Calculated properties

| Compound | Symmetry | System | Functional | Remark | Result |
|---|---|---|---|---|---|
| n = 3 Ruddlesden–Popper Sr4Ti3O10 | - | Sc_{i} defect | r2SCAN | may include the filling of a band | binding energy of a single interstitial Sc atom -1.67 eV |
| MgPd5Te | P4/mmm | - | r2SCAN | - | density ρ 9.56 g/cc; energy relative to the most stable decomposition products -46 meV per atom; cohesive energy 3.96 eV atom⁻¹; DOS at the Fermi level 0.31 per eV per atom |
| K3I2Br | P-3m1 | - | r2SCAN+rVV10 | - | net magnetization 0.00 μB per atom |
| Ba2GeP2 | P21/c | - | r2SCAN | - | volume per atom 30.0 A^3/atom |
| Mg16In7AlP8N32 | Cm | - | r2SCANh | - | calculated band gap 3.28 eV |
| HfTaN | P4/nmm | (1 1 0)-oriented surface, slab: large | r2SCAN | - | DFT-r2SCAN CO adsorption energy -3.15 eV |
| BaMg2O3 | Immm | - | r2SCAN | - | DOS effective mass of electrons mde 0.60 m_e; m*_DOS,h 1.30 m_e; minimum energy separation to the next conduction band for states near the CBM 2.13 eV; minimum directional electron effective mass 0.37 m_e; m*e along the heaviest axis 0.95 m_e; absolute CBM offset between spin channels 0.00 eV |
| Bi2Ga4S9 | P2_1/m | - | r2SCAN | - | high-frequency dielectric constant ε∞ (r2SCAN) 8.66 |
| Ba7La16Cu4MgPt4O40 | P1 | - | r2SCAN+U | the magnetic order is undecided | maximum magnetic moment on an individual atom 0.63 μB; saturation magnetic polarisation Js 0.04 T; energy gain of the FM state over the most stable alternative spin configuration 0.0 meV per magnetic atom |
| YMgCo2Ni2 | Imm2 | - | PBEsol | - | net magnetization 0.42 μB per atom |
| CdZn26S27 | F-43m | - | r2SCANh | - | density ρ 4.16 g/cc; energy relative to the most stable decomposition products 4 meV per atom |
| MgPd7Si2 | I4/mmm | - | r2SCAN | - | modulus of rigidity 57 GPa; Young's modulus of elasticity 152 GPa |
| SrRhGa6 | P4/mmm | - | r2SCAN | - | E_form -0.50 eV atom⁻¹ |
| Pd4PbGeAs2 | Pm | - | r2SCAN+rVV10 | - | density ρ 9.99 g/cc; energy relative to the most stable decomposition products 108 meV per atom; cohesive energy 4.19 eV atom⁻¹; DOS at the Fermi level 0.42 per eV per atom |
| Hf4GaAlC2 | P-6m2 | - | LDA | - | density ρ 11.03 g/cc; energy relative to the most stable decomposition products 13 meV per atom; DOS at the Fermi level 0.28 per eV per atom |
| AgIn2I3 | Pnma | - | r2SCAN | - | calculated Eg^dir 2.34 eV; calculated band gap in the presence of spin-orbit coupling 2.12 eV |
| PrMg5 | P6/mmm | He_{i} defect | r2SCAN | 4f moments left out | binding energy of a single interstitial He atom -1.31 eV; volume change on inserting one He atom 12.3 Å³; total magnetic moment of the cell with one extra He atom relative to the pristine cell 0.00 μB |
| Hf2TiN | Immm | (1 0 3)-oriented surface | r2SCAN | - | adsorption energy E_ads of Cl at the r2SCAN level -2.856 eV |
| Ir3Si2 | Pnma | (1 0 0)-oriented surface | r2SCAN | perhaps lowered by a distortion | surface formation energy 1.85 J/m2 |
| SrTe2S | P-42_1m | - | r2SCAN+rVV10 | - | E_form -0.92 eV atom⁻¹ |
| Be2Ge2AsP3 | C2 | (3 0 -1)-oriented surface | the study of adsorption in HSE06+D4 (starting from r2SCAN's structures) | - | ΔE_O* (HSE06+D4) -0.26 eV |
| α-NaAlO2 | R-3m | (10-14)-oriented surface | r2SCAN | - | surface formation energy 0.86 J/m2 |
| Bi7SnRu16O48 | Cm | - | r2SCAN | the magnetic order is undecided | net magnetization 0.12 μB per atom |
| AgCd15Be8O24 | P1 | - | r2SCAN | the magnetic order is undecided | maximum magnetic moment on an individual atom 0.37 μB; saturation magnetic polarisation Js 0.02 T; energy gain of the FM state over the most stable alternative spin configuration -1 meV per magnetic atom |